Calculated properties

[r2SCAN+rVV10] fluorinated m-ZrO2(-111) with 18.0 F/nm², reaction Zr(acnac)* + F* + Hacnac(g) → Zr(acnac)2* + HF(g) (acnac = 4-iminopent-2-en-2-olate) at a top Zr atom (originally bonded to 6 F; already out on the surface, 6.4 Å from its lattice site), reconstructed surface, 1.33 nm² cell (remark: not checked against measurements; includes a rearrangement of the surface; the surface has many rebuilt forms, and lower ones may exist; the surface is metastable, as it has a lower form): reaction energy of the ligand's uptake = -0.60 eV
[r2SCAN with HSE06 band edges] rutile MgF2 (P42/mnm), Rh on Mg's site (remark: a further charge may be stable): lowest stable net charge = -1 e
[DFT-r2SCAN] zincblende zinc sulfide (F-43m), interstitial Ni atom (Ni(i)) (remark: a lower state may be missing): number of unpaired electrons per defect of charge +2 = 2, number of unpaired electrons per defect of charge +1 = 1, number of unpaired electrons per defect of charge 0 = 0.0, Ni local moment for q = +2 (PAW sphere) = 1.31 μ_B, Ni local moment for q = +1 (PAW sphere) = 0.78 μ_B
[r2SCAN+rVV10] a single In adatom on bare TiC(100) (remark: this method missed its lab check on barriers): adatom migration barrier for hopping in the most favorable direction = 0.182 eV
[r2SCAN+rVV10] ZrO2:(Y,Mo) in the polar Pca2₁ phase, on 6.25% and 3.12% of cation sites respectively, σ = 0, Zr29Y2MoO64 SQS (one configuration), homogeneous P reversal through P4_2/nmc (remark: not checked against measurements): polarization reversal barrier = 27.8 meV per formula unit, energy of the switched state referenced to the as-built state, dopants staying on the same sites = -6.0 meV per formula unit, spontaneous polarization P_s (half the switched charge along c) = 52.4 μC/cm2
[optB88-vdW//rev-vdW-DF2] reaction NiCp(NO)* → Ni(Cp)* + NO* on Si-terminated NiSi2(111) precovered with 7.8 H per nm², 1.15 nm² of surface per periodic cell (remark: the same calculation in rev-vdW-DF2 missed its lab check on clean surfaces' barriers; the layer rearranges into a higher form than its reference, and a lower one may exist): activation barrier relative to the adsorbed reactant = 0.60 eV, transition-state energy referenced to the vapor-phase reactant = 0.00 eV
[DFT (LDA)] wurtzite AlN with In on 12.5% of the cation sites and Gd on 12.5% of the cation sites, stress-free, one quasi-random Al36In6Gd6N48 cell, lowest unconstrained path found for polarization reversal in 48 formula units (remark: not checked against measurements): polarization reversal barrier = 79.0 meV per formula unit
[PBEsol on r2SCAN geometries] tantalum nitride (TaN) (P-6m2), vacancy-mediated Os diffusion, substituting for N, as a complex with a vacant N site (remark: not checked against measurements; activation energies built on it missed their lab check): migration barrier within the (001) plane = 3.72 eV, upper bound on the 3D migration barrier = 4.71 eV, highest transition-state energy among the impurity hops, referenced to the ground-state impurity–vacancy complex = 1.88 eV